* a-InGaZnO4 model prepared by cooling at 3 K/ps, O atom (bonded to 1 In, 1 Ga and 1 Zn; 3.31 Å from the defect) at interstitial H (charge -1; as H on metal; nearest metals Zn at 1.6 Å, Zn at 1.8 Å, Ga at 3.0 Å, Zn at 3.4 Å and Zn at 3.4 Å): r2SCAN (remark: such values missed their lab check; a learned potential made the glass; usually not the lowest form at this charge; includes a lasting rearrangement of the glass) oxygen-17 quadrupolar coupling C_Q 4.32 MHz, asymmetry parameter of the nuclear quadrupole interaction 0.36
* amorphous multicomponent oxide with In, Ga and Zn cations in a mole ratio of 2:1:1, O atom (bonded to 2 In and 1 Ga; 3.12 Å from the defect) at an O vacancy (charge 0; the missing O was bonded to 3 In and 1 Ga; nearest metals In at 1.8 Å, Ga at 1.9 Å, In at 2.6 Å, In at 3.4 Å and In at 3.6 Å): r2SCAN (remark: such values missed their lab check; a learned potential made the glass) oxygen-17 quadrupolar coupling C_Q 4.54 MHz, asymmetry parameter of the nuclear quadrupole interaction 0.51